## tetragonal ZnBeTe2 [I-42d]
r²SCAN+rVV10 results
EFG Vzz (Zn): 0.68 ×10²¹ V/m²
(Vxx − Vyy)/Vzz at the Zn site: 0.00
magnitude of e²qQ/h at the Zn site: 2.02 MHz
frequency of the uppermost Zn NQR line: 0.605 MHz
EFG Vzz (Be): -0.023 ×10²¹ V/m²
(Vxx − Vyy)/Vzz at the Be site: 0.00

## orthorhombic Ca2TaWN5 [Cmc2_1]
r²SCAN results
EFG Vzz (Ta): 22.9 ×10²¹ V/m²
(Vxx − Vyy)/Vzz at the Ta site: 0.04
magnitude of e²qQ/h at the Ta site: 1755 MHz
frequency of the uppermost Ta NQR line: 376 MHz
EFG Vzz (W): 20.6 ×10²¹ V/m²
(Vxx − Vyy)/Vzz at the W site: 0.07

## triclinic C12H8CoN8 [P-1]
r²SCAN+rVV10 results
EFG Vzz (Co): 11.5 ×10²¹ V/m²
(Vxx − Vyy)/Vzz at the Co site: 0.14
magnitude of e²qQ/h at the Co site: 117 MHz
frequency of the uppermost Co NQR line: 24.9 MHz

## triclinic C4H8AgBF4S2 [P-1]
r²SCAN+rVV10 results
EFG Vzz (Ag): -17.5 ×10²¹ V/m²
(Vxx − Vyy)/Vzz at the Ag site: 0.16
EFG Vzz (B): -0.23 ×10²¹ V/m²
(Vxx − Vyy)/Vzz at the B site: 0.65
magnitude of e²qQ/h at the B site: 0.229 MHz
frequency of the uppermost B NQR line: 0.122 MHz